orthorhombic Br2Li5N (space group Immm), (010)-oriented surface, 14.9 Å slab | HISS | ionization potential 3.89 eV
monoclinic Mo2N4TaW (space group C2), neutral W-on-Mo antisite defect (W_Mo) (site 2 of 2), relative to the pure elements, supercell of 24 atoms | r2SCAN+SOC | defect formation energy 0.51 eV
tetragonal ordered Ga0.2Al0.8N (space group I-4) | DFT-PBEsol | elastic constant C33 284.7 GPa | elastic constant C44 173.8 GPa | Poisson's ratio (Hill average) 0.255 | Vickers hardness (empirical estimate) 17.56 GPa | longitudinal speed of sound in a polycrystal 9.578 km/s | transverse speed of sound in a polycrystal 5.489 km/s
La2Au4Al3Si (space group P-4m2), neutral Si-on-Au antisite (site 1 of 3), 30-atom cell | OFR2 | density of states within about 0.4 eV of the Fermi level 0.435 states/eV per atom
tetragonal Ba2FO3Y (space group P4/nmm), (100)-oriented surface, 10.8 Å slab | r2SCAN+D3(BJ) | electron affinity 0.73 eV
Ba2MgGa3Al4 (space group P-4m2), neutral Al vacancy (site 3 of 3), 30-atom cell, from the pure elements | PET-OMat-S (machine-learned potential) | defect formation energy 0.38 eV
cubic CuRh2Si (space group Fm-3m), Pd at the Rh position (Pd_Rh), substitution level 1/16 | MACE-MPA-0 (machine-learned potential) | substitution energy 0.28 eV
monoclinic Ba2Ir3O8 (space group C2/m) | r2SCAN+D3(BJ)-ATM (remark: doubtful: it includes the strain energy of another functional's geometry) | energy of formation -1.60 eV per atom
Ti2Sn (space group I4/mmm), (001) surface, 18.0 Å film | DFT (LDA) | work function 3.80 eV
trigonal NiSe2 (space group P-3m1), nanosheet, 2 monolayers | optB86b-vdW | work function 5.24 eV
orthorhombic BiO4Sc (space group Cmmm) | DFT-r2SCAN | volume 12.9 Å³ per atom
monoclinic HfPtSe6Zr (space group Cm), nanosheet, 1-layer | mBEEF | computed smallest direct gap 1.005 eV